Computed values

With DD-PBE0 on HSE06 geometries, we obtain for a lithium interstitial (Li_i) in monoclinic HfO2 (space group P21/c) (charge state 0, total spin 1/2, approximate point group C1) (remark: this charge is never the stable one) an integrated spin density summed over all Hf sites of 0.63 electrons, an integrated spin density summed over all Li sites of 0.01 electrons and an integrated spin density summed over all O sites of 0.36 electrons.

With PBEsol on HSE06 geometries, we obtain for a vacancy of O next to a vacancy of O in HfSiO4 (space group I41/amd) (charge -1, spin 1/2, about C1 symmetry) (remark: this charge is never the stable one) an integrated spin density summed over all Hf sites of 0.51 electrons, an integrated spin density summed over all O sites of 0.28 electrons and an integrated spin density summed over all Si sites of 0.20 electrons.

Calculations on a vacancy–vacancy defect pair (Vac_O–Vac_Zr) in hafnium zirconium oxide (HfZrO4) (space group Pc) (polar orthorhombic phase, alternating Hf/Zr (001) layers, charge state -1, S = 1/2, O site coordinated by 1 Hf and 2 Zr (average distance 2.11 Å), approximately C1 symmetry) with PBEsol on HSE06 geometries (remark: this charge is never the stable one) yield an integrated spin density summed over all Hf sites of -0.02 electrons, an integrated spin density summed over all O sites of 1.02 electrons and an integrated spin density summed over all Zr sites of 0.00 electrons.